First-principles data

Q: What does RPBE give for substitutional Mo at the Σ5(210)[001] symmetric tilt grain boundary in fcc Cu (one Mo atom per 0.14 nm² of GB area, tension normal to the GB at 0 K, lateral lattice parameters fixed, 30-site bicrystal, minimum width 3.6 Å, GB spacing 12 Å) (remark: not checked against measurements; usually a few % past an instability)?
A: The σ_ideal (peak normal tensile stress) is 16.7 GPa.